Simulation summary

1. HfCrGe in Pnma: GGA-PBE V/N 16 Å³ per atom
2. HgSiO2 in Fd-3m: HSE V/N 14 Å³ per atom